Simulation summary

HSE06 gives a (11-20)-oriented Al2CaO4 surface [P6_3] (terminated by O over 2 Al, from the bulk band edges) an IP of 8.47 eV.
HSE06 predicts that the (100) surface of K2NaTlF6 [Fm-3m] (ending in half a plane of K2F2 over NaTlF4, from the bulk band edges) has an IP of 8.24 eV.
HSE06 predicts that a (010)-oriented LaCa2SbO6 surface [P2_1/c] (terminated by O over O and O, from the bulk band edges) has an IP of 6.56 eV.
HSE06 predicts that a (101)-oriented RbMnF4·H2O surface [C2/c] (terminated by Rb over FH, from the bulk band edges) has an IP of 6.95 eV.
HSE06 predicts that the (10-1) surface of Sr2ScNbO6 [P21/c] (ending in O over O and O, from the bulk band edges) has an IP of 7.19 eV.
HSE06 predicts that a (10-10)-oriented CuY3GeS7 surface [P6_3] (terminated by S over S and Y, from the bulk band edges) has an IP of 6.29 eV.
HSE06 predicts that the (100) surface of Ba3V4O13 [C2/c] (ending in Ba over 2 O, from the bulk band edges) has an IP of 6.62 eV.
r2SCAN+rVV10 predicts that a (010)-oriented CdHgS2 surface [Pmn2_1] (terminated by CdS over CdS, from the bulk band edges) has an IP of 6.07 eV.
r²SCAN predicts that the (11-21) surface of Sr3ZnNb2O9 [P-3m1] (ending in O (out of NbO2) over SrO, NbO (out of NbO2) and SrO, from the bulk band edges) has an IP of 5.39 eV.
HSE06 gives a (100)-oriented ZnHgS2 surface [Pmc2_1] (terminated by ZnS over HgS, from the bulk band edges) an IP of 6.37 eV.
r2SCAN+rVV10 predicts that a (10-11)-oriented Cd2SrAs2 surface [P-3m1] (terminated by Cd over As, from the bulk band edges) has an IP of 3.93 eV.
r²SCAN gives a (001)-oriented RuAlO4 surface [P2_1/c] (terminated by 2 O over AlRu, from the bulk band edges) an IP of 6.38 eV.
r²SCAN gives a (110)-oriented Zn2GeSiP4 surface [I-4] (terminated by ZnSiP2 over ZnGeP2, from the bulk band edges) an IP of 5.58 eV.
r2SCAN+rVV10 predicts that a (010)-oriented Cd4Te3Se surface [Pmm2] (terminated by CdTe over CdTe and CdTe, from the bulk band edges) has an IP of 5.51 eV.
r2SCAN+rVV10 predicts that a (001)-oriented GaInCuAgTe4 surface [I-4] (terminated by half a layer of Te over CuIn, from the bulk band edges) has an IP of 4.54 eV.
r2SCAN+rVV10 predicts that a (01-2)-oriented PdAs2F12 surface [P-1] (terminated by half a layer of F over half a layer of F, half a layer of PdAs2, half a layer of F, half a layer of F and 2 F, from the bulk band edges) has an IP of 9.85 eV.
HSE06 gives a (111) slab of cordierite (Al4Mg2Si5O18) (terminated by half a layer of O over O and Mg, from the bulk band edges) an IP of 8.83 eV.
HSE06 predicts that a (001)-oriented Zn2Ge2AsP3 surface [C2] (terminated by half a layer of As over Zn, from the bulk band edges) has an IP of 4.93 eV.
r2SCAN+rVV10 gives the (100) surface of Ba5P4 [Cmce] (ending in P over 2 Ba, from the bulk band edges) an IP of 4.19 eV.
r²SCAN gives the (11-20) surface of Ca3WO6 [R-3] (ending in half a plane of O over 2 Ca, 2 O and Ca, from the bulk band edges) an IP of 5.12 eV.
HSE06 gives a (100)-oriented ZrBaGeO5 surface [C2/c] (terminated by O over O and BaZrGeO, from the bulk band edges) an IP of 7.23 eV.
HSE06 gives a (110)-oriented In2SeS2 surface [I4_1md] (terminated by In over half a layer of S and Se, from the bulk band edges) an IP of 6.40 eV.
r²SCAN predicts that a (010)-oriented Tl2PbCuN6O12 surface [Fmmm] (terminated by half a layer of Tl2O4 over N, from the bulk band edges) has an IP of 5.39 eV.
HSE06 predicts that a (0001)-oriented 6H-perovskite Ru2ZnBa3O9 surface (terminated by half a layer of Zn over 3 O, from the bulk band edges) has an IP of 5.55 eV.
HSE06 predicts that a (102)-oriented Cd4TeSe2S surface [I-42m] (terminated by Cd4TeSe2S over Cd4TeSe2S, from the bulk band edges) has an IP of 6.14 eV.
HSE06 predicts that a (001)-oriented Al7GaN8 surface [Cm] (terminated by GaAlN2 over Al2N2, from the bulk band edges) has an IP of 6.68 eV.
r²SCAN gives a (0001)-oriented V2Ca2BaO8 surface [R-3] (terminated by Ca over 3 O, from the bulk band edges) an IP of 5.78 eV.
HSE06 predicts that a (001)-oriented Mg6Ge2Si surface [Immm] (terminated by Mg2Ge over Mg2Si, from the bulk band edges) has an IP of 4.10 eV.
r²SCAN gives a (10-10)-oriented ReMg3H7 surface [P6_3/mmc] (terminated by Mg2H3 over 4 H, from the bulk band edges) an IP of 4.30 eV.
HSE06 predicts that a (110)-oriented Ni4Ti3Sb4 surface [I-42m] (terminated by Ni over Ti2Sb2, from the bulk band edges) has an IP of 4.63 eV.
r²SCAN predicts that a (11-20)-oriented PtRb2C2 surface [P-3m1] (terminated by PtRb2C2 over PtRb2C2, from the bulk band edges) has an IP of 2.56 eV.
r²SCAN predicts that a (001)-oriented ZnBa2Si2O7 surface [C2/c] (terminated by O over Ba and SiO, from the bulk band edges) has an IP of 6.26 eV.